DFT results

At the r2SCAN+rVV10 level, BaCaS2 [P63/mmc] shows an E(VB) − E(VB−1) of 0.37 eV.
According to r2SCAN+rVV10, NaLuTe2 [P-3m1] has an E(VB) − E(VB−1) of 0.00 eV.
According to DFT (r2SCAN), SrCO3 [C2/m] has an E(VB) − E(VB−1) of 0.22 eV.
According to DFT (r2SCAN), LaPO4 [Pnma] has an E(VB) − E(VB−1) of 0.00 eV.
According to r2SCAN+rVV10, Cs3AsO3 [P213] has an E(VB) − E(VB−1) of 0.00 eV.
According to DFT (r2SCAN), RuIn3 [P42/mnm] has an E(VB) − E(VB−1) of 0.00 eV.
According to DFT (r2SCAN), La2ZnO4 [C2/m] has an E(VB) − E(VB−1) of 0.03 eV.
According to r2SCAN+rVV10, C4H4Li2O6 [Cc] has an E(VB) − E(VB−1) of 0.00 eV.
At the DFT (r2SCAN) level, Ho2Zn(SO4)2(TeO3)2 [P-1] shows an E(VB) − E(VB−1) of 0.37 eV.
At the DFT (r2SCAN) level, NaAg2RhF6 [R-3] shows an E(VB) − E(VB−1) of 0.00 eV.
At the DFT (r2SCAN) level, NaAsTeO6 [P-31c] shows an E(VB) − E(VB−1) of 0.00 eV.
At the DFT (r2SCAN) level, LiNbSiO5 [C2/c] shows an E(VB) − E(VB−1) of 0.15 eV.
According to r2SCAN+rVV10, RbPaSnS4 [Imma] has an E(VB) − E(VB−1) of 0.81 eV.
According to DFT (r2SCAN), IrPTe [Pmn21] has an E(VB) − E(VB−1) of 0.73 eV.
According to DFT (r2SCAN), Li2BaS2 [I4/mmm] has an E(VB) − E(VB−1) of 0.22 eV.
According to r2SCAN+rVV10, C15H12AgF3N4O3S [P-1] has an E(VB) − E(VB−1) of 0.00 eV.
At the DFT (r2SCAN) level, Cu2SiSe2S [Cmc21] shows an E(VB) − E(VB−1) of 0.29 eV.
At the DFT (r2SCAN) level, Sr2Cu2TeSeF2 [P4mm] shows an E(VB) − E(VB−1) of 0.00 eV.
According to DFT (r2SCAN), Ca2GeS4 [P21] has an E(VB) − E(VB−1) of 0.01 eV.
At the r2SCAN+rVV10 level, Ba4PbSe5 [I4] shows an E(VB) − E(VB−1) of 0.04 eV.
According to r2SCAN+rVV10, Rb2SmErS4 [P2/m] has an E(VB) − E(VB−1) of 0.00 eV.
According to DFT (r2SCAN), Li3UN3 [Pm-3m] has an E(VB) − E(VB−1) of 0.00 eV.
According to r2SCAN+rVV10, C7H4N4S [P21/c] has an E(VB) − E(VB−1) of 0.04 eV.
According to DFT (r2SCAN), AgMgVO4 [Pnma] has an E(VB) − E(VB−1) of 0.00 eV.
According to DFT (r2SCAN), CsKSb2O4 [C2] has an E(VB) − E(VB−1) of 0.97 eV.
At the r2SCAN+rVV10 level, AgPb2BrCl4 [C2/m] shows an E(VB) − E(VB−1) of 0.00 eV.
According to DFT (r2SCAN), TlBH4 [F-43m] has an E(VB) − E(VB−1) of 1.07 eV.
According to DFT (r2SCAN), CaSn2S3 [P-3m1] has an E(VB) − E(VB−1) of 2.06 eV.
According to DFT (r2SCAN), Cu4HfSe4 [I-42m] has an E(VB) − E(VB−1) of 0.00 eV.
At the DFT (r2SCAN) level, SrNb2O6 [P63/mcm] shows an E(VB) − E(VB−1) of 0.10 eV.
According to r2SCAN+rVV10, NaPaS3 [R-3] has an E(VB) − E(VB−1) of 0.00 eV.
At the r2SCAN+rVV10 level, Rb2Pb2AsP [P3m1] shows an E(VB) − E(VB−1) of 0.38 eV.